Within r2SCAN, a (010)-oriented surface of CSe5Y6 (C2/m) (slab thickness = 5.9 Å) is found to have a workfunction of 2.76 eV.

A (010)-oriented surface of barium gold arsenide (BaAu4As2) (C2/m) (slab thickness = 13.2 Å) was studied in r2SCAN, where its EA equals 4.03 eV.

Within SG4, the (100) surface of YAsO (Imm2) (7.8 Å film) (remark: doubtful: it includes the strain energy of another functional's geometry) is found to have a γ_surf of 0.86 J/m2.

A (100) slab of Cr-Rh compound CrRh3 (about 8 Å thick, with vanadium in place of the outermost chromium) was studied in r2SCAN (remark: doubtful), where its N(E) within ~0.2 eV of EF equals 1.183 states/eV per atom, its spin polarization near the Fermi level equals 11.06 % and its largest atomic spin magnetic moment equals 2.880 Bohr magnetons.

Zr6MnIn2 (P-62m) was studied in r2SCAN, where its calculated electronic band gap equals 0.00 eV.

Within LAK, a (010)-oriented surface of cesium palladium antimonide (Cs2PdSb2) (Cmcm) (slab thickness = 15.1 Å) (remark: doubtful: the k-points may have missed a band edge, or a crossing of bands) is found to have an EA of 1.35 eV.

Within SevenNet-l3i5 (machine-learned potential), a (110)-oriented surface of vanadium tungsten germanide (VWGe4) (P4/mmm) (slab thickness = 9.3 Å) is found to have a γ_surf of 0.94 J/m2.

The (001) surface of TaPt2 (Cmcm) (9.5 Å film) was studied in PBEsol, where its workfunction equals 5.03 eV.

Within HSE06, a neutral Sn antisite on the Se site (Sn(Se)) (site 1 of 3) in cadmium tin selenide (Cd4SnSe5) (C2/m) (relative to the pure elements, supercell of 30 atoms) (remark: doubtful: it includes the strain energy of another functional's geometry) is found to have a defect formation energy of 2.20 eV.

Within SevenNet-0 (machine-learned potential), scandium iron germanide (ScFeGe) (I4/mmm) (remark: doubtful: it relaxed to a cell whose proportions differ from the given one's by over 8%) is found to have a second-order elastic constant C44 of 23.13 GPa, a ν_VRH of 0.350, a longitudinal sound speed in the polycrystalline material of 4.784 km s⁻¹, a transverse sound velocity vt of the polycrystalline aggregate of 2.300 km s⁻¹ and a θD from the mean sound velocity of 304.6 K.

Within r2SCAN, the Ta-Co-Ir compound Ta10CoIr (C2/m) is found to have a magnetic moment of 0.07 μB per atom.

Within MACE-MPA-0 (machine-learned potential), a neutral Rb vacancy in RbAgBr3 (I4/m) (30-atom cell, from the pure elements) is found to have a defect formation energy of 4.17 eV.

Within r2SCAN, the Yb-Pd-Pt compound YbPd3Pt2 (Cmmm) (remark: doubtful: two programs disagree under PBEsol) is found to have a ΔEf of -0.60 eV per atom.

Ge on the Si site (Ge(Si)) (next to 2 Pd, 2 Si and 4 Ti) in zirconium titanium palladium silicide (ZrTi2PdSi4) (Pm) (6.25% Ge doping) was studied in r2SCAN, where its N(E) within ~0.4 eV of EF equals 0.458 states/eV per atom.

Mn substituting for Mo in MoAl5 (P6322) (25% Mn) was studied in r2SCAN, where its N(E) within ~0.4 eV of EF equals 0.218 states/eV per atom.

Within r2SCAN+D3(BJ)+SOC, the Ca-Au-Ag-In compound Ca3Au2AgIn3 (P31m) is found to have a N(E) within ~0.4 eV of EF of 0.463 states/eV per atom.

A neutral Ga vacancy (V(Ga)) (site 3 of 6) in AsGa2N (Pm) (relative to the pure elements, supercell of 24 atoms) was studied in LDA (remark: doubtful: it includes the strain energy of another functional's geometry), where its defect formation energy equals 1.80 eV.

Within HSEsol, neutral interstitial H (H(i)) in ordered YPt2Ge1.5Si0.5 (P-4m2) (30 atoms/cell) is found to have a N(E) within ~0.4 eV of EF of 0.302 states/eV per atom.

Within GAM, Fe2Pd8Al (C2/m) is found to have a N(E) within ~0.4 eV of EF of 0.698 states/eV per atom, a spin polarization near the Fermi level of -53.97 % and a largest atomic spin magnetic moment of 3.360 Bohr magnetons.

The (100) surface of Hf2Zn (I4/mmm) (8.0 Å film) was studied in HSE06 (remark: doubtful: it includes the strain energy of another functional's geometry), where its γ_surf equals 2.08 J/m2.

A (11-20)-oriented surface of ordered LiBa0.5Sr0.5Sb (P-3m1) (slab thickness = 7.2 Å) was studied in r2SCAN+D3(BJ)-ATM, where its calculated minimum direct band gap equals 1.067 eV.

W substituting for Ta in SrTa3O6 (R3m) (1 in 15) was studied in HSE06 (remark: doubtful: the cell isn't fully relaxed), where its N(E) within ~0.4 eV of EF equals 0.261 states/eV per atom.

CHfSZr (P-6m2) was studied in MS-PBEl, where its N(E) within ~0.4 eV of EF equals 0.211 states/eV per atom.

Ga on the Sn site (Ga(Sn)) in Au-Ag-In-Sn compound Au7AgIn2Sn2 (C2/m) (site fraction 1/4) was studied in HSE06 (remark: doubtful), where its N(E) within ~0.4 eV of EF equals 0.306 states/eV per atom.